With r2SCAN with HSE06 band edges, we obtain for IrPd on amorphous SiO2 (remark: a learned potential made the glass; doubtful) a ΦBp of 4.67 eV.
With r2SCAN+rVV10, we obtain for monolayer phosphorene on 1T-TaS2 an unrelaxed work of separation W_sep of 0.307 J m-2, an equilibrium interlayer distance deq of 3.32 Å, a contact work function of 5.19 eV and a change in E_vac after adding the 2D layer of -0.0829 eV.
Calculations on the tetragonal titanium trialuminide (101)/rhombohedral aluminum fluoride (112̄0) interface with r2SCAN+rVV10 (remark: this method failed a lab check: work of separation) yield an ideal work of separation (W_sep) of 0.699 J m-2.
With r2SCAN+rVV10, we obtain for P63/mmc WSe2(0001) on R-3c TeO3(0001) an ideal work of separation (W_sep) of 0.645 J m-2, a shortest film–substrate distance of 1.68 Å and an interfacial dipole energy of -2.89 eV.
With r2SCAN, we obtain for Ca₂SnO₄ (Pbam) a modulus of elasticity in shear of 71 GPa and a Young's modulus E of 181 GPa.
With r2SCAN+rVV10 with HSE06 band edges, we obtain for Fm-3m Rh(100) on I4/mmm Ba2SnO4(001), fit 2 (remark: this method failed a lab check: a barrier's change between two metals on one substrate) a ΦBn of 1.48 eV and a ΦBp of 2.94 eV.
With r2SCAN+rVV10, we obtain for C2/m Ga2O3(100) on C2/m Al2O3(100) an ideal work of separation (W_sep) of 1.72 J m-2, a shortest film–substrate distance of 1.97 Å and an interfacial dipole energy of -0.183 eV.
With r2SCAN+rVV10 with HSE06 band edges, we obtain for the monoclinic magnesium metavanadate (101̄)/hexagonal molybdenum diselenide (0001) heterojunction, lattice match 2 a valence band discontinuity ΔEv (positive if higher in MgV₂O₆) of -3.19 eV and a conduction band discontinuity ΔEc (positive if higher in MgV₂O₆) of -0.610 eV.
Calculations on the cubic gallium antimonide (111)B/rhombohedral bismuth triiodide (011̄2) interface, lattice match 2 with r2SCAN+rVV10 yield an ideal work of separation (W_sep) of 0.509 J m-2, a shortest film–substrate distance of 2.63 Å and an interfacial dipole energy of -0.410 eV.
Calculations on the rhombohedral KPrS₂(101̄4)/cubic germanium(110) interface with r2SCAN+rVV10 yield an ideal work of separation (W_sep) of 0.601 J m-2, a shortest film–substrate distance of 2.44 Å and an interfacial dipole energy of -1.73 eV.
With r2SCAN+rVV10, we obtain for Fm-3m LuN(100) on Fd-3m C(100) a shortest film–substrate distance of 1.32 Å.
With r2SCAN+rVV10 with HSE06 band edges, we obtain for face-centered cubic aluminum(100)/tetragonal praseodymium oxytelluride (103), lattice match 2 (remark: this method failed a lab check: a barrier's change between two metals on one substrate; 4f levels left out) a ΦBn of 0.885 eV and a ΦBp of 1.36 eV.